Crystal; Case; Functional; Remark; Shortest Ga-Ga distance across the vacancy in charge state +3 [angstrom]
V_N near the Al₂O₃/Al₀.₂₅Ga₀.₇₅N(0001) interface; Al₀.₂₅Ga₀.₇₅N side of interface 2, the N-face (0001̄) of Al₀.₂₅Ga₀.₇₅N facing Al₂O₃, 6.1 Å in, 1 Al and 3 Ga neighbours; HSE06; one site in one model; 3.89